Computed values

DFT-HSE06 predicts that an interstitial P atom in GeAsSe in Pnna (remark: the guest may have taken a host atom's site) has a nearest-neighbour P–As distance, charge state +1 of 2.34 Å.
DFT-r2SCAN predicts that a free-standing 1.08 nm thick (0001) film of Os in P63/mmc (5 atomic layers, with 7.7 F atoms/nm² adsorbed in an ordered layer on the top face) has a separation of atomic planes 1 and 2 from the top after relaxation of 2.057 Å, a separation of atomic planes 2 and 3 from the top after relaxation of 2.193 Å and a separation of atomic planes 3 and 4 from the top after relaxation of 2.186 Å.
RPBE on r2SCAN geometries predicts that one impact of a neutral 25 eV Ar atom on Ge(100)-(2×1), with one Cl on each dimer atom (incident along the normal, on a line that passes 0.90 Å from Cl 2.0 Å above the top and 0.65 Å from Ge at the top, slab at 0 K, at the moment of the greatest force on the projectile) (remark: not checked against measurements; one trajectory, not a mean) has a PE vs. resting slab + distant projectile of 10.36 eV.
rev-vdW-DF2 predicts that the reaction Sc(MeCp)3* → Sc(MeCp)2* + (MeCp)* on Al/Sc-terminated Al3Sc(111) precovered with 6.9 H per nm² (periodic surface cell of 2.03 square nanometres) (remark: this method missed its lab check on clean surfaces' barriers; the barrier may be too high, as the path starts above the reactants' lowest state; the surface itself rearranges; the search may have missed a lower arrangement of the layer; any barrier to entering the layer is left out; no saddle was found on the path) has a barrier along the proposed path, relative to the gas-phase reactant of -0.69 eV.
RPBE gives near-interface V_O, amorphous HfO$_{2}$ on 1L WSe$_{2}$ (6.3 Å into the amorphous HfO2 from interface 1, total charge 0, reaction: among the atoms of the O vacancy + H2, a step that breaks Hf-O, Hf-O, Hf-O and Hf-H and forms Hf-H and Hf-O) (remark: one path at one site in one model; a more direct path may be much lower; the H2 is bound to the site; a doubtful saddle; no saddle lies above both ends; more than one step, with one saddle converged; not checked against measurements) a backward barrier of 1.48 eV.
DFT-r2SCAN predicts that NbSi$_{2}$ in P6$_{2}$22 (C40 phase, pure shear stress on the (0001) plane in the [01$\bar{1}$0] direction) has a relative volume change at 24.5% shear strain of 1.7 %.
transition-state theory on RPBE//r2SCAN+rVV10 gives the reaction O-H* + SnCl4 → O-SnCl3* + HCl (first ligand exchange) on hydroxylated wurtzite ZnO(0001), with 5.6 bridging OH per nm² (1.08 nm² cell) (remark: r2SCAN+rVV10 missed its lab check on barriers; other bonds change too; the polar slab has an unscreened field; the products lie above the transition state) a common logarithm of the barrier-crossing rate constant in s⁻¹, starting from an intermediate, T = 100 °C of -3.8, a common logarithm of the barrier-crossing rate constant in s⁻¹, starting from an intermediate, T = 200 °C of -0.1, a common logarithm of the barrier-crossing rate constant in s⁻¹, starting from an intermediate, T = 300 °C of 2.3 and a common logarithm of the barrier-crossing rate constant in s⁻¹, starting from an intermediate, T = 400 °C of 4.0.
HISS predicts that a Pb dopant on a Ga site in monoclinic Ga$_{2}$O$_{3}$ (6-fold O-coordinated Ga site, mean distance 2.00 Å, total magnetic moment 0 μB for q = +1 and 1 μB for q = 0) (remark: one charge is never the lowest (negative U); the host also self-traps holes; such values missed their lab check) has a photon energy of vertical emission on hole capture at charge 0, if radiative of 2.75 eV.
r2SCAN+rVV10//rev-vdW-DF2 gives the reaction HfI$_{4}$(g) + SiCl$_{4}$(g) + 4 H$_{2}$(g) → HfSi(s) + 4 HCl(g) + 4 HI(g) (remark: this method missed its lab check, putting depositions too far uphill) an electronic reaction energy ΔE$_{r}$ of 6.69 eV, a ΔG at 200 °C with each gas at 1 bar of 5.12 eV, a ΔG at 300 °C with each gas at 1 bar of 4.81 eV and a ΔG at 400 °C with each gas at 1 bar of 4.51 eV.
r2SCAN-D4/SMD//B3LYP-D4 predicts that the aqueous cleavage of the Si-Si bond of Si(SiH3)2F-SiH3 (a cluster model of silicon) by water (helped by H3PO4) (3 further explicit waters, etchant at 1 mol/L, associative path) (remark: this method missed its lab check; the change with temperature is unreliable) has a per-bond log10 TST rate (rate in s⁻¹) for 1 M etchant at T = 80 °C of -4.7 and a per-bond log10 TST rate (rate in s⁻¹) for 1 M etchant at T = 160 °C of -3.3.
DD-r2SCAN predicts that a defect pair of a Ga dopant on a Hf site and a W dopant on a Hf site in HfZrO$_{4}$ in Pc (ordered alloy, lowest-energy configuration for each charge state) (remark: not checked against measurements) has a P$_{min}$ (q = +1, E$_{F}$ at VBM), lowest principal value of the elastic dipole tensor P$_{ij}$ (P > 0 for expansion) of -14.6 eV, an intermediate principal component of the defect elastic dipole in charge state +1, Fermi energy at the valence-band maximum, positive for a defect that expands the host of -12.4 eV and a P$_{1}$ in the +1 charge state for E$_{F}$ = E$_{v}$ (elastic dipole principal values ordered P$_{1}$ ≥ P$_{2}$ ≥ P$_{3}$, positive for dilatation of the crystal) of 0.0 eV.
r2SCAN+rVV10 predicts that the reaction Si-CH3 + CH3OH → Si-OCH3 + CH4 of one molecule with one Si-CH3 bond in hydrogenated amorphous silicon carbide (a-SiC:H, 42 at.% H, Si$_{40}$C$_{44}$H$_{60}$ cell) (at a 1.89 Å bond chosen for low product energy, attacked Si: 4 C, leaving C: 3 H + 1 Si at 104°, 109° and 122° to the bond) (remark: not checked against measurements; the glass is a bond-switching model) has an energy of the pre-reaction complex relative to the gas-phase molecule and the bare glass of -0.28 eV.